BEEF-vdW on rescaled rev-vdW-DF2 geometries predicts that Al in place of one Co atom in the top plane of the Co/Si-terminated CoSi2(110) surface (remark: the same calculation in rev-vdW-DF2 missed its lab check on pure metals) has an Al-for-Co substitutional energy E_subst (reference states: pure solid Al, pure ferromagnetic solid Co) of 0.69 eV and a seg. energy (ref. like site at depth 3.8 Å, negative favors this site) of -1.55 eV.

r2SCAN+rVV10 on rescaled rev-vdW-DF2 geometries gives substitutional Sn at a lattice site 4.0 Å below the stepped Mo(321) surface (remark: the same calculation in rev-vdW-DF2 missed its lab check on pure metals) an E_f(Sn_Mo) with μ_Sn from solid α-Sn and μ_Mo from solid Mo of 0.61 eV.

BEEF-vdW on rescaled rev-vdW-DF2 geometries gives Sb substituting for one Ti atom at a depth of 1.3 Å in Al-terminated Al₃Ti(110) (Sb relaxes off the site) (remark: the same calculation in rev-vdW-DF2 missed its lab check on pure metals) a Sb-on-Ti defect formation energy E_f (chemical potentials: gas-phase SbH₃ − 3/2 H₂ for Sb, elemental solid for Ti) of 0.43 eV and a seg. energy (ref. like site at depth 4.0 Å, negative favors this site) of -0.76 eV.

BEEF-vdW on rescaled rev-vdW-DF2 geometries gives In in place of one Cu atom in the top plane of the Cu(110) surface (remark: the same calculation in rev-vdW-DF2 missed its lab check on pure metals) an In-on-Cu defect formation energy E_f (chemical potentials: gas-phase InH₃ − 3/2 H₂ for In, elemental solid for Cu) of -2.71 eV and a seg. energy (ref. like site at depth 3.7 Å, negative favors this site) of -1.08 eV.

RPBE on rescaled rev-vdW-DF2 geometries predicts that Ag substituting for one Si atom at a depth of 1.4 Å in Si-terminated RhSi(011) (MnP structure) (axes b < a < c, Ag relaxes off the site) (remark: the same calculation in rev-vdW-DF2 missed its lab check on pure metals) has an Ag_Si defect formation energy with chemical potentials from solid Ag and solid Si of 2.45 eV and a seg. energy (ref. like site at depth 4.2 Å, negative favors this site) of -0.98 eV.

rev-vdW-DF2 gives N in place of one Si atom 4.5 Å below the Si-terminated hexagonal MoSi2(10-11) surface (N relaxes off the site) (remark: this method missed its lab check on pure metals) a N-on-Si defect formation energy E_f (chemical potentials: gas-phase NH₃ − 3/2 H₂ for N, elemental solid for Si) of 3.53 eV.

r2SCAN+rVV10 on rescaled rev-vdW-DF2 geometries predicts that I in place of one Si atom 5.4 Å below the Si-terminated C49-TiSi2(021) surface (axes a < c < b) (remark: the same calculation in rev-vdW-DF2 missed its lab check on pure metals; the real surface would probably be partly covered by its own adatoms) has an energy to replace one silicon atom with iodine, referred to gaseous HI less half a molecule of H₂ and to solid silicon of 3.68 eV.

BEEF-vdW on rescaled rev-vdW-DF2 geometries gives the (100) face of palladium with one titanium atom incorporated substitutionally in its first atomic layer (remark: the same calculation in rev-vdW-DF2 missed its lab check on pure metals) a Ti_Pd defect formation energy with chemical potentials from solid Ti and solid Pd of -2.41 eV and a seg. energy (ref. like site at depth 3.9 Å, negative favors this site) of 0.75 eV.

rev-vdW-DF2 gives substitutional Ta at a lattice site 0.7 Å below the stepped Rh(211) surface (remark: this method missed its lab check on pure metals) a Ta_Rh defect formation energy with chemical potentials from solid Ta and solid Rh of -1.97 eV and a seg. energy (ref. like site at depth 4.5 Å, negative favors this site) of -0.09 eV.

BEEF-vdW on rescaled rev-vdW-DF2 geometries predicts that Sb_Si in NbSi₂(101̄2) (Si termination, depth 1.9 Å) (remark: the same calculation in rev-vdW-DF2 missed its lab check on pure metals) has a Sb-on-Si defect formation energy E_f (chemical potentials: gas-phase SbH₃ − 3/2 H₂ for Sb, elemental solid for Si) of 0.04 eV and a seg. energy (ref. like site at depth 4.1 Å, negative favors this site) of -0.08 eV.

rev-vdW-DF2 gives one titanium atom incorporated on the iridium sublattice of IrAl at 0.3 Å below the Al/Ir-terminated (110) face (remark: this method missed its lab check on pure metals) a Ti_Ir defect formation energy with chemical potentials from solid Ti and solid Ir of 0.28 eV and a seg. energy (ref. like site at depth 4.4 Å, negative favors this site) of -1.26 eV.

BEEF-vdW on rescaled rev-vdW-DF2 geometries predicts that Nb_Al in RuAl(100) (Al termination, depth 5.8 Å) (remark: the same calculation in rev-vdW-DF2 missed its lab check on pure metals) has a Nb_Al defect formation energy with chemical potentials from solid Nb and solid Al of -0.13 eV.

RPBE on rescaled rev-vdW-DF2 geometries predicts that Sn in place of one Co atom 4.1 Å below the Al/Co-terminated CoAl(110) surface (remark: the same calculation in rev-vdW-DF2 missed its lab check on pure metals) has a substitution energy (Sn taken from solid α-Sn, Co returned to ferromagnetic solid Co) of 3.90 eV.

r2SCAN+rVV10 on rescaled rev-vdW-DF2 geometries gives a single I-for-Si substitution in the terminating Si plane of TaSi₂(101̄2) (I relaxes off the site) (remark: the same calculation in rev-vdW-DF2 missed its lab check on pure metals) an energy to replace one silicon atom with iodine, referred to gaseous HI less half a molecule of H₂ and to solid silicon of -1.08 eV and a seg. energy (ref. like site at depth 4.2 Å, negative favors this site) of -5.08 eV.

r2SCAN meta-GGA predicts that Si on W's site in amorphous W2N (mean over sites) (remark: not checked against measurements; a learned potential made the glass) has a substitution energy relative to bulk Si and bulk W of -0.73 eV.

rev-vdW-DF2 predicts that Cl_Si in IrSi(011) (Si termination, depth 1.5 Å) (axes b < a < c) (remark: this method missed its lab check on pure metals; metastable, as the impurity lies over 1 eV lower away from the site) has an energy to replace one silicon atom with chlorine, referred to gaseous HCl less half a molecule of H₂ and to solid silicon of 3.93 eV.

RPBE on rescaled rev-vdW-DF2 geometries predicts that C substituting for one Si atom at a depth of 0.4 Å in Sc-terminated ScSi(010) (axes c < a < b) (remark: the same calculation in rev-vdW-DF2 missed its lab check on pure metals) has a C-on-Si formation energy E_form (chemical potentials: gas-phase CH₄ − 2 H₂ for C, elemental solid for Si) of 3.67 eV.

r2SCAN+rVV10 on rescaled rev-vdW-DF2 geometries predicts that As in place of one Co atom 4.0 Å below the ferromagnetic Co(0001) surface (remark: the same calculation in rev-vdW-DF2 missed its lab check on pure metals) has a substitution energy ΔE_sub (As source: AsH₃ gas minus 3/2 H₂, Co sink: bulk ferromagnetic Co) of -0.52 eV.

RPBE on rescaled rev-vdW-DF2 geometries gives the B_Ir substitutional defect in the outermost plane of the stepped Ir(211) facet (B relaxes off the site) (remark: the same calculation in rev-vdW-DF2 missed its lab check on pure metals) a B-on-Ir defect formation energy E_f (chemical potentials: gas-phase BH₃ − 3/2 H₂ for B, elemental solid for Ir) of -1.22 eV and a seg. energy (ref. like site at depth 4.6 Å, negative favors this site) of -1.89 eV.

RPBE on rescaled rev-vdW-DF2 geometries predicts that the θ-CuAl₂(001) slab with one Hf atom substituted at the Cu site 1.0 Å below its Al-terminated surface (remark: the same calculation in rev-vdW-DF2 missed its lab check on pure metals; a whole plane shifted sideways, so it may depend on the slab's size) has a Hf_Cu defect formation energy with chemical potentials from solid Hf and solid Cu of 0.69 eV.

BEEF-vdW on rescaled rev-vdW-DF2 geometries gives As in place of one Ta atom 4.0 Å below the Al-terminated Al3Ta(110) surface (As relaxes off the site) (remark: the same calculation in rev-vdW-DF2 missed its lab check on pure metals) an As-on-Ta defect formation energy E_f (chemical potentials: gas-phase AsH₃ − 3/2 H₂ for As, elemental solid for Ta) of 1.64 eV.

BEEF-vdW on rescaled rev-vdW-DF2 geometries predicts that the I_W defect 5.1 Å beneath the Si-terminated surface of tetragonal WSi₂(112) (remark: the same calculation in rev-vdW-DF2 missed its lab check on pure metals; metastable, as a structure with a displaced host atom lies lower) has an energy to replace one tungsten atom with iodine, referred to gaseous HI less half a molecule of H₂ and to solid tungsten of 7.57 eV.

r2SCAN+rVV10 on rescaled rev-vdW-DF2 geometries predicts that one zinc atom incorporated at the ruthenium lattice site 4.2 Å below the ruthenium/silicon-terminated (110) surface of RuSi with the CsCl-type structure (remark: the same calculation in rev-vdW-DF2 missed its lab check on pure metals) has a Zn_Ru defect formation energy with chemical potentials from solid Zn and solid Ru of 3.10 eV.

r2SCAN+rVV10 on rescaled rev-vdW-DF2 geometries predicts that C in place of one Ru atom in the top plane of the Ru(10-10) surface (C relaxes off the site) (remark: the same calculation in rev-vdW-DF2 missed its lab check on pure metals) has a C-on-Ru formation energy E_form (chemical potentials: gas-phase CH₄ − 2 H₂ for C, elemental solid for Ru) of 2.63 eV and a seg. energy (ref. like site at depth 4.6 Å, negative favors this site) of -2.19 eV.

rev-vdW-DF2 gives Ni₂Si(100) (δ phase, Ni termination) with Mo on one top-plane Ni site (axes b < a < c) (remark: this method missed its lab check on pure metals; the clean slab may be magnetic) a Mo-for-Ni substitutional energy E_subst (reference states: pure solid Mo, pure ferromagnetic solid Ni) of 1.77 eV.

RPBE on rescaled rev-vdW-DF2 geometries predicts that one bromine atom incorporated on the silicon sublattice of CoSi at 3.0 Å below the Co/Si-terminated (100) face (remark: the same calculation in rev-vdW-DF2 missed its lab check on pure metals; the clean slab may be magnetic) has an energy to replace one silicon atom with bromine, referred to gaseous HBr less half a molecule of H₂ and to solid silicon of 5.36 eV.

RPBE on rescaled rev-vdW-DF2 geometries predicts that one zinc atom incorporated on the silicon sublattice of NiSi at 0.3 Å below the Ni/Si-terminated (111) face (axes b < a < c) (remark: the same calculation in rev-vdW-DF2 missed its lab check on pure metals) has a Zn_Si defect formation energy with chemical potentials from solid Zn and solid Si of 0.23 eV and a seg. energy (ref. like site at depth 4.9 Å, negative favors this site) of -0.39 eV.

rev-vdW-DF2 gives Sb in place of one Al atom 5.5 Å below the Al-terminated γ-TiAl(110) surface (indices of the four-atom cell) (remark: this method missed its lab check on pure metals) a Sb-on-Al defect formation energy E_f (chemical potentials: gas-phase SbH₃ − 3/2 H₂ for Sb, elemental solid for Al) of -1.20 eV.

BEEF-vdW on rescaled rev-vdW-DF2 geometries gives one phosphorus atom incorporated on the silicon sublattice of Ti₅Si₃ at 2.6 Å below the Si/Ti-terminated (0001) face (remark: the same calculation in rev-vdW-DF2 missed its lab check on pure metals) a P-on-Si defect formation energy E_f (chemical potentials: gas-phase PH₃ − 3/2 H₂ for P, elemental solid for Si) of -1.11 eV and a seg. energy (ref. like site at depth 5.1 Å, negative favors this site) of 0.01 eV.

BEEF-vdW on rescaled rev-vdW-DF2 geometries predicts that the Al/Rh-terminated (110) face of RhAl with one oxygen atom substituted at a top-layer aluminum site (O relaxes off the site) (remark: the same calculation in rev-vdW-DF2 missed its lab check on pure metals; metastable, as the impurity lies lower away from the site) has a substitution energy of O for Al (O referenced to gas-phase H₂O minus H₂, Al to solid Al) of 2.77 eV and a seg. energy (ref. like site at depth 4.3 Å, negative favors this site) of -2.46 eV.

BEEF-vdW on rescaled rev-vdW-DF2 geometries predicts that Al in place of one Ni atom 1.7 Å below the ferromagnetic Ni(100) surface (remark: the same calculation in rev-vdW-DF2 missed its lab check on pure metals) has an Al-for-Ni substitutional energy E_subst (reference states: pure solid Al, pure ferromagnetic solid Ni) of -1.55 eV and a seg. energy (ref. like site at depth 5.2 Å, negative favors this site) of 0.01 eV.

RPBE on rescaled rev-vdW-DF2 geometries predicts that one boron atom incorporated on the silicon sublattice of TiSi at 0.7 Å below the Si/Ti-terminated (210) face (axes b < c < a) (remark: the same calculation in rev-vdW-DF2 missed its lab check on pure metals) has a B-on-Si defect formation energy E_f (chemical potentials: gas-phase BH₃ − 3/2 H₂ for B, elemental solid for Si) of 0.25 eV and a seg. energy (ref. like site at depth 5.0 Å, negative favors this site) of 0.56 eV.